First-principles data

1. α-cristobalite SiO2(101) with 4.9 single silanols per nm², reaction O-Mn(iPr-amd)* + N2H4 → O-Mn(NHNH2)* + HiPr-amd (co-reactant's ligand exchange; following O-H* + Mn(iPr-amd)2 → O-Mn(iPr-amd)* + HiPr-amd; the grafted Mn is bonded to one O and one OH of the surface; iPr-amd = N,N'-diisopropylacetamidinato), 1.63 nm² cell: r²SCAN+rVV10 (remark: not checked against measurements) adsorption energy before reaction, E(adsorbed) − E(separated) -1.18 eV, overall reaction energy, from separated reactants to separated products 0.77 eV, E(adsorbed products) − E(separated reactants), before desorption -0.59 eV, desorption energy of the gaseous product 1.37 eV
2. rock-salt MgO with 2 Sc for Mg and 2 Li for Mg in 16 formula units, lowest arrangement found, stress-free, space group C2/m, pseudocubic axes a ≤ b ≤ c: LDA (remark: the same calculation in r2SCAN+rVV10 missed its lab check) soft-mode frequency along the a axis 360 cm⁻¹, soft-mode frequency along the b axis 382 cm⁻¹, soft-mode frequency ωs in the c direction 382 cm⁻¹, proportion of the ionic dielectric response along a arising from the soft phonon 0.10, fraction of the b-axis ionic permittivity due to the soft mode 0.19, soft-mode fraction of the ionic dielectric tensor component ε_ion,cc 0.19